Simulation summary

[MACE-MPA-0 (machine-learned potential)] rhombohedral NbSiC₂ (No. 160): elastic tensor component C44 = 62.43 GPa
[HSEsol] hexagonal Ge₃Si (No. 187), under uniaxial strain of +3% in the [0001] direction: calculated band-gap energy = 0.56 eV